{"formula": "trigonal CdZn2SeTe2", "sg": "P3m1, No. 156", "xc": "HSE", "electron band mass [m_e]": 0.12}
{"formula": "cubic Mg4SnGeO8", "sg": "F-43m, No. 216", "xc": "HLE16", "electron band mass [m_e]": 0.40}
{"formula": "Ba2SrW2O9", "sg": "R-3m", "xc": "SOGGA11", "electron band mass [m_e]": 1.00}
{"formula": "triclinic ZnIn3AsTe4", "sg": "P1, No. 1", "xc": "r²SCAN", "electron band mass [m_e]": 0.10}
{"formula": "Cs2CdMgI2Br4", "sg": "I4/mmm", "xc": "r²SCAN", "electron band mass [m_e]": 0.24}
{"formula": "triclinic Si2Sb2TeSe5", "sg": "P1, No. 1", "xc": "optPBE-vdW", "electron band mass [m_e]": 0.15}
{"formula": "half-Heusler HfPtGe", "xc": "mTASK", "electron band mass [m_e]": 0.97}
{"formula": "monoclinic Sr2CaSnTeSe3", "sg": "Pm, No. 6", "xc": "GGA-PBEsol", "electron band mass [m_e]": 0.39}
{"formula": "rhombohedral NaRhSe2", "sg": "R3m, No. 160", "xc": "WC", "electron band mass [m_e]": 0.25}
{"formula": "tetragonal Y2VAsO8", "sg": "I-4m2, No. 119", "xc": "revTPSS", "electron band mass [m_e]": 2.12}
{"formula": "triclinic Al3GaO4", "sg": "P1, No. 1", "xc": "r²SCAN", "remark": "doubtful", "electron band mass [m_e]": 0.80}
{"formula": "tetragonal KGaO2", "sg": "I-42d, No. 122", "xc": "mBEEF", "electron band mass [m_e]": 0.41}
{"formula": "trigonal CsIrO2", "sg": "P-3m1, No. 164", "xc": "AK13", "electron band mass [m_e]": 0.67}
{"formula": "triclinic ZnTlAlSeS2Te", "sg": "P1, No. 1", "xc": "GGA-PBEsol", "electron band mass [m_e]": 0.14}
{"formula": "orthorhombic Ga4CO4", "sg": "Cmc21, No. 36", "xc": "r²SCAN", "electron band mass [m_e]": 0.28}
{"formula": "orthorhombic BaSn2F6", "sg": "Immm, No. 71", "xc": "GGA-PBEsol", "electron band mass [m_e]": 0.80}